Computed values

Crystal  Space group  System  experimental value  Theory  Surface energy σ [J/m²]
Sr4Cu3Mn2O4S4  Ibam  (001) surface, ending in half a plane of Cu over 2 S  -  DFT (r2SCAN)  0.69
SrGaGe  P63/mmc  (10-14) surface, ending in GaGe over GaGe and 4 Sr  -  DFT (r2SCAN)  0.59
(0001)-oriented Ga2Rh3Sc surface  P-3m1  top layer half a layer of Rh, then Ga  -  DFT (r2SCAN)  1.82
(10-1)-oriented C4H6CdClN3O3S surface  P-1  top layer O (out of OH), then H (out of HS), S (out of HS), CO2H, H (out of OH) and C  -  r2SCAN+rVV10  0.31
(112)-oriented Sn2ZnY surface  P4/nmm  top layer Sn, then Y2Zn2Sn2  -  DFT (r2SCAN)  0.80
Sc4GeTe3  I4/mmm  (101) surface, ending in half a plane of ScTe over Te  -  DFT (r2SCAN)  0.62
(010)-oriented AgYSe2 surface  P212121  top layer Se, then Se and YAg  -  DFT (r2SCAN)  0.56
(100)-oriented SnSrS3 surface  Pnma  top layer S, then Sr  -  DFT (r2SCAN)  0.52
GdBiO4  P21/c  (210) surface, ending in 2 O (out of 3 O) over O, O, O, O (out of 3 O) and O  -  DFT (r2SCAN)  0.98
(210)-oriented rock salt NaBr surface  Fm-3m  top layer half a layer of NaBr, then NaBr  NaBr (Fm-3m): surface energy 0.178 J/m² ((001) face, extrapolated to 0 K, cleavage or contact angle)  r2SCAN+rVV10  0.35
(110)-oriented Co2FeB surface  Pnma  top layer CoB, then FeCo  -  DFT (r2SCAN)  2.51
(010)-oriented WHfMn2O8 surface  Cmmm  top layer 2 O, then Mn2HfWO4  -  r2SCAN+U  0.36
(011)-oriented Hg2Rb surface  Imma  top layer Hg, then Hg and Rb  -  DFT (r2SCAN)  0.28
(210)-oriented NiScP surface  Pnma  top layer P, then Sc  -  DFT (r2SCAN)  1.40
Ba3GeO  Pnma  (001) surface, ending in 2 Ba over Ba  -  r2SCAN+rVV10  0.61
(110)-oriented Ti6Ge5 surface  Ibam  top layer Ge, then Ge and Ge  -  DFT (r2SCAN)  1.74
(001)-oriented M'-TaYbO4 surface  -  top layer half a layer of O, then O, YbTa, O and 2 O  -  DFT (r2SCAN)  1.28
infinite-layer SrCuO2  P4/mmm  (001) surface, ending in half a plane of Sr over CuO2  -  DFT (r2SCAN)  1.31
(101)-oriented tetragonal Heusler MnRh2Sb surface  -  top layer half a layer of Sb, then Rh  -  DFT (r2SCAN)  1.61
(100)-oriented CdCu2Gd2 surface  P4/mbm  top layer Gd, then Cu  -  DFT (r2SCAN)  1.27
Na2Sn(OH)6  R-3  (01-12) surface, ending in H over O and Na  -  r2SCAN+rVV10  0.45
Ba2As  I4/mmm  (001) surface, ending in half a plane of Ba over As  -  r2SCAN+rVV10  0.52
(110)-oriented cubic NiRbF3 surface  Pm-3m  top layer half a layer of F, then RbNiF  -  r2SCAN+U  0.74
(100)-oriented VGaMg2N4 surface  Pmn21  top layer half a layer of Mg2N2, then GaVN2, Mg2N2 and GaVN2  -  DFT (r2SCAN)  2.17